HSE gives Be on Al's site next to Zr on Al's site in wurtzite AlN in P63mc (charge +1, spin 1/2, about C1 symmetry, nucleus: Al with 4 N at 1.87 to 1.90 Å, 1.89 Å from the atom with the most spin, the lower in isotropic coupling's size of 2 such) (remark: the isotropic part lacks core polarization) a principal ²⁷Al hyperfine coupling of smallest magnitude of -25.3 MHz, an intermediate-magnitude principal value of the ²⁷Al hyperfine tensor of -28.1 MHz and a largest-magnitude principal value of the ²⁷Al hyperfine tensor of -28.8 MHz. HSE gives Al on Hf's site next to Sc on Hf's site in HfZrO4 in Pc (polar orthorhombic phase, Hf and Zr in alternate (001) planes, charge -1, spin 1/2, about C1 symmetry, nucleus: Al with 6 O at 1.91 to 2.01 Å, part of the defect, 1.91 Å from the atom with the most spin) (remark: this charge is never the stable one; the isotropic part lacks core polarization) a principal ²⁷Al hyperfine coupling of smallest magnitude of -27.8 MHz, an intermediate-magnitude principal value of the ²⁷Al hyperfine tensor of -30.9 MHz and a largest-magnitude principal value of the ²⁷Al hyperfine tensor of -31.2 MHz. HSE predicts that zinc substituting for aluminum paired with chlorine substituting for oxygen in α-alumina (charge +1, spin 1/2, about C1 symmetry, nucleus: Al with 6 O at 1.85 to 1.96 Å, 1.96 Å from the atom with the most spin) (remark: the isotropic part lacks core polarization) has a principal ²⁷Al hyperfine coupling of smallest magnitude of -13.0 MHz, an intermediate-magnitude principal value of the ²⁷Al hyperfine tensor of -15.7 MHz and a largest-magnitude principal value of the ²⁷Al hyperfine tensor of -15.8 MHz.